First-principles data

Q: What does PET-MAD give for the (1 1 1) L12 Cu<sub>3</sub>Au surface?
A: The non-dissociative H<sub>2</sub>O adsorption energy for structures optimised and evaluated with a machine-learning interatomic potential is -0.37 eV.

Q: What does PET-MAD give for the (01-15) surface of Ta2NbC2 [R-3m]?
A: The non-dissociative H<sub>2</sub>O adsorption energy for structures optimised and evaluated with a machine-learning interatomic potential is -0.97 eV.

Task: estimate the PET-MAD result for the (1 0 0) spinel cadmium indium oxide surface.
Answer: non-dissociative H<sub>2</sub>O adsorption energy for structures optimised and evaluated with a machine-learning interatomic potential -1.38 eV

Task: estimate the PET-MAD result for the (1 2 1) gadolinium nickelate surface [Pnma].
Answer: non-dissociative H<sub>2</sub>O adsorption energy for structures optimised and evaluated with a machine-learning interatomic potential -1.10 eV